{"compound": "Ca5Ga2P4", "space_group": "Cmce", "system": "at 4 GPa", "method": "DFT-PBEsol", "cell volume per atom [Å3/atom]": 24}
{"compound": "Li2TcF6", "space_group": "P-3m1", "method": "r²SCAN+rVV10", "remark": "doubtful: the average over energy may be far from the value at the Fermi level itself, and can even change the other way", "D(E) averaged from about 0.2 eV below to about 0.2 eV above E_F [states/eV per atom]": 1.756}
{"compound": "VNbTaO6", "space_group": "P42nm", "system": "non-spin-polarized", "method": "DFT-PBEsol", "cell volume per atom [Å3/atom]": 11}
{"compound": "Pb2FeTaO6", "space_group": "P4/mmm", "method": "DFT (LDA)", "remark": "not the ground state", "net magnetic moment μ [μ_B/atom]": 0.3}
{"compound": "Fe5MnSi2", "space_group": "P-4m2", "method": "DFT-r2SCAN", "remark": "doubtful: it relaxed to a cell whose proportions differ from the given one's by over 8%", "cell volume per atom [Å3/atom]": 11}
{"compound": "MgMn5Se6", "space_group": "P-62m", "method": "vdW-DF-cx", "D(E) averaged from about 0.4 eV below to about 0.4 eV above E_F [states/eV per atom]": 0.373, "spin polarization near the Fermi level [%]": -58.25, "largest local spin magnetic moment μ_spin [μ_B]": 4.684}
{"compound": "Hf2ZrPbO8", "space_group": "P-42m", "method": "TPSS", "calculated band gap [eV]": 2.1}
{"compound": "MnGeSe4", "space_group": "P2/m", "system": "spins alternating (001) planes", "method": "DFT-HSE06", "net magnetic moment μ [μ_B/atom]": 0.0}
{"compound": "ZrTi2S", "space_group": "Cmcm", "method": "DFT-r2SCAN", "cell volume per atom [Å3/atom]": 16}
{"compound": "Li3CuI4", "space_group": "Amm2", "method": "DSH", "calculated band gap [eV]": 5.6}
{"compound": "Lu2ScNbO7", "space_group": "Cm", "method": "DFT-r2SCAN", "mean Sc-site bond distance (CN = 4) [Å]": 2.007}
{"compound": "CsKMoOF5", "space_group": "Imm2", "system": "ε_biax = +2% in the (010) plane, all other strains zero", "method": "DFT-HSE06", "net magnetic moment μ [μ_B/atom]": 0.1}
{"compound": "ordered GaAs0.4P0.6", "space_group": "I-4m2", "method": "PET-MAD-S 1.6 (machine-learned potential)", "E_f [eV/atom]": -0.5}
{"compound": "HgPb3S2SeTe", "space_group": "I4mm", "method": "SCAN+rVV10", "remark": "doubtful: it includes the strain energy of another functional's geometry", "E_f [eV/atom]": -0.4}
{"compound": "SnCdTeSe", "space_group": "P4/mmm", "system": "3 GPa", "method": "DFT-r2SCAN", "volumetric strain [%]": -4.912}
{"compound": "ordered Ga0.375Al0.625As", "space_group": "Cm", "system": "Cm ordering, 58% unlike pairs", "method": "PET-MAD-S 1.6 (machine-learned potential)", "E_rel (reference: Cm ordering, 50% unlike pairs) [meV/atom]": 0.469}
{"compound": "PbZrO3", "space_group": "P21/m", "system": "[010] axis strained uniaxially by +1.2%", "method": "DFT-HSE06", "first-shell Pb bond distance (max.) [Å]": 2.333, "mean transverse strain ε_trans [%]": -0.276}
{"compound": "TaRhAu", "space_group": "I4mm", "method": "MACE-MPA-0 (machine-learned potential)", "cell volume per atom [Å3/atom]": 17}
{"compound": "TiCr4Mo2", "space_group": "R-3m", "method": "MACE-MPA-0 (machine-learned potential)", "arithmetic mean of the Voigt and Reuss shear moduli [GPa]": 78.66, "polycrystalline Young's modulus (Hill) [GPa]": 212.2, "elastic stiffness constant C11 [GPa]": 338.3, "elastic stiffness constant C12 [GPa]": 178.9, "elastic stiffness constant C13 [GPa]": 193.5, "elastic stiffness constant C33 [GPa]": 296.0}
{"compound": "C3H5AuFN", "space_group": "P21/m", "method": "rVV10", "lowest optical phonon frequency at Γ (imaginary shown as negative) [cm-1]": 30.67}
{"compound": "Hf2W2N3", "space_group": "Imm2", "method": "DFT-PBEsol", "cell volume per atom [Å3/atom]": 12}
{"compound": "Au4Sn2BiSb", "space_group": "Cccm", "method": "DFT-PBEsol", "ρ [g/cm³]": 12.16, "avg. NN distance r_NN [Å]": 2.807, "cell parameter a [Å]": 7.923, "cell length b [Å]": 11.34, "unit cell dimension c [Å]": 8.243}
{"compound": "Sn2AsTeSe3", "space_group": "C2", "system": "in the Sn2SbTeSe3 lattice", "method": "vdW-DF-C09", "D(E) averaged from about 0.4 eV below to about 0.4 eV above E_F [states/eV per atom]": 0.369}
{"compound": "Sc3GeN2", "space_group": "P63/mmc", "system": "1.5 GPa", "method": "DFT-PBEsol", "D(E) averaged from about 0.4 eV below to about 0.4 eV above E_F [states/eV per atom]": 0.203}